wurtzite AlN alloyed with Mg and Ti at 8.33% and 8.33% of the cation sites, respectively, (0001) film at 0% biaxial strain, one quasi-random Al40Mg4Ti4N48 cell; r2SCAN+rVV10 (remark: not checked against measurements); piezoelectrically stiffened longitudinal sound velocity along the c axis: 10.24 km/s
wurtzite Al0.67Sc0.33N alloyed with Mg and Hf at 8.33% and 8.33% of the cation sites, respectively, stress-free, one quasi-random Al24Sc16Hf4Mg4N48 cell; r2SCAN+rVV10; piezoelectrically stiffened longitudinal sound velocity along the c axis: 7.39 km/s
wurtzite AlN alloyed with Ca and Ti at 16.7% and 16.7% of the cation sites, respectively, stress-free, one quasi-random Al32Ca8Ti8N48 cell; r²SCAN; piezoelectrically stiffened longitudinal sound velocity along the c axis: 8.84 km/s
wurtzite Al0.75Sc0.25N with Mg on 4.17% of the cation sites and O on 4.17% of the anion sites, stress-free, one quasi-random Al34Sc12Mg2N46O2 cell; r²SCAN; piezoelectrically stiffened longitudinal sound velocity along the c axis: 9.26 km/s